DFT results

| compound | symmetry | functional | ΔHf [eV/atom] |
|---|---|---|---|
| Pd2Ag3 | C2/m | SOGGA | -0.05 |
| Cd4STe3 | R3m | optPBE-vdW | -0.48 |